Q: What does r²SCAN give for hexagonal AuGaO$_{2}$ (P6$_{3}$/mmc)?
A: The bulk modulus B$_{0}$ is 179 GPa.

Q: What does r²SCAN give for tetragonal WFe$_{4}$NiAl$_{4}$ (P4/nmm) (remark: the magnetic order is undecided)?
A: The largest atomic magnetic moment is 0.32 μ_B, the saturation magnetisation μ_0M_s is 0.00 T, the magnitude of the spin polarisation P at the Fermi energy is 0.0 % and the energy by which FM order is favored over the best competing order is -0.2 meV per magnetic atom.

Task: estimate the r²SCAN result for orthorhombic Pb$_{4}$IF$_{7}$ (Cmcm).
Answer: net magnetic moment μ 0.0 μ_B/atom

Task: estimate the r²SCAN result for hexagonal CaAgBi (P6$_{3}$/mmc).
Answer: calculated density 7.23 g/cm³, E$_{coh}$ 3.02 eV per atom and density of states at the Fermi level 0.03 per eV per atom

Q: What does r²SCAN give for tetragonal Li$_{2}$MnAgP$_{2}$ (I$\bar{4}$2d)?
A: The calculated density is 4.03 g/cm³, the decomposition energy ΔE$_{d}$ (compound minus competing phases) is 61 meV per atom, the E$_{coh}$ is 3.20 eV per atom and the density of states at the Fermi level is 0.23 per eV per atom.

Q: What does G0W0 with spin-orbit coupling give for tetragonal Tl$_{3}$Mg$_{2}$F$_{7}$ (I4/mmm)?
A: The calculated bandgap is 5.8 eV.

Q: What does r2SCAN+U give for rhombohedral La$_{2}$FeRhO$_{6}$ (R$\bar{3}$)?
A: The net magnetic moment μ is 0.0 μ_B/atom.

Q: What does r2SCAN+rVV10 give for orthorhombic YFO (Pnma)?
A: The ΔH$_{f}$ is -2.8 eV per atom.

Task: estimate the HSEsol result for monoclinic ThTe$_{2}$Se (P2$_{1}$/m).
Answer: decomposition energy ΔE$_{d}$ (compound minus competing phases) 24 meV per atom

Q: What does r²SCAN give for cubic LuAg$_{2}$Zn (Fm$\bar{3}$m)?
A: The elastic shear modulus is 11 GPa and the Young's modulus is 32 GPa.

Task: estimate the r2SCAN+rVV10 result for tetragonal Mn$_{4}$P$_{2}$Se (I$\bar{4}$m2).
Answer: calculated density 4.30 g/cm³, decomposition energy ΔE$_{d}$ (compound minus competing phases) 77 meV per atom and E$_{coh}$ 3.99 eV per atom

Q: What does r²SCAN give for Zn2GaCr3O8 (R-3m)?
A: The ΔH$_{f}$ is -2.2 eV per atom.

Q: What does r2SCAN+U give for KVF6 (Fm-3m)?
A: The average volume per atom is 22 Å3/atom.

Q: What does r2SCANh give for trigonal SrAlGeH (P$\bar{3}$m1)?
A: The calculated direct band gap is 1.21 eV, the calculated density is 3.99 g/cm³ and the decomposition energy ΔE$_{d}$ (compound minus competing phases) is 12 meV per atom.

Task: estimate the GGA-PBE result for orthorhombic lithium hexafluorostannate (Cmce).
Answer: calculated bandgap 5.3 eV

Task: estimate the r²SCAN result for LuZnSn (P63/mmc).
Answer: net magnetic moment μ 0.0 μ_B/atom